When a S-for-O substitution (S_{O}) (4-fold site) in Rb₂Li₂ThO₄ [C2/m] (1 out of 16) is calculated with DFT-r2SCAN (remark: doubtful), the substitution energy is 1.92 eV.